compound  case  theory  remark  result
tin-doped diamond (Fd-3m, 0.781% of C sites substituted, 1.4×10²¹ cm⁻³)  periodically repeated neutral dopants, lattice constants fixed at the undoped r2SCAN values, no SOC  r2SCAN  not checked against measurements  change in VBM energy due to doping, with the host atom cores as reference 0.415 eV; VBM spectral weight 59 %; projection of the VBM state onto Sn 14 %; host-core-aligned shift of the conduction band minimum (CBM) with doping -0.010 eV; unfolded spectral weight of the conduction band minimum 96 %; Sn character of the CBM 2.7 %
InSb (F-43m) with Si on 6.25% of the Sb sites (9.0×10²⁰ cm⁻³)  periodic array of neutral dopants, at the undoped r2SCAN+rVV10 lattice, no spin-orbit coupling  r2SCAN  not checked against measurements  change in VBM energy due to doping, with the host atom cores as reference 0.079 eV; VBM spectral weight 99 %; projection of the VBM state onto Si 3.0 %; host-core-aligned shift of the conduction band minimum (CBM) with doping 0.082 eV; unfolded spectral weight of the conduction band minimum 99 %; Si character of the CBM 2.5 %
bulk CdTe (F-43m) in which 1.56% of the tellurium sites are occupied by phosphorus (impurity density 2.3×10²⁰ cm⁻³)  non-SOC calculation, ordered array of charge-neutral dopants, undoped r2SCAN+rVV10 cell parameters  r2SCAN  not checked against measurements  change in VBM energy due to doping, with the host atom cores as reference 0.033 eV; VBM spectral weight 96 %; projection of the VBM state onto P 2.9 %; host-core-aligned shift of the conduction band minimum (CBM) with doping 0.011 eV; unfolded spectral weight of the conduction band minimum 100 %; P character of the CBM 0.8 %
2H-phase WSe2 (P63/mmc) with 2% Re-for-W substitution (dopant concentration 3.2×10²⁰ cm⁻³)  bulk, supercell with neutral dopants, fixed undoped r2SCAN+rVV10 lattice, Wyckoff site symmetry mm2, spin-orbit coupling omitted  r²SCAN on r²SCAN+rVV10 geometries  not checked against measurements; another form is close in energy, and other methods may prefer it  change in VBM energy due to doping, with the host atom cores as reference -0.014 eV; VBM spectral weight 99 %; projection of the VBM state onto Re 1.5 %; Ev(minority spin) − Ev(majority spin) 0.016 eV; host-core-aligned shift of the conduction band minimum (CBM) with doping -0.002 eV; unfolded spectral weight of the conduction band minimum 81 %